DFT results

HISS predicts that triclinic C₁₈H₁₀Cl₂O₂S₂ in P1̄, No. 2 (remark: doubtful) has an electron effective mass of 4.68 electron masses.
rev-vdW-DF2 predicts that monoclinic ordered HgSe₀.₇₅S₀.₂₅ in Cc, No. 9 has an electron effective mass of 0.43 electron masses.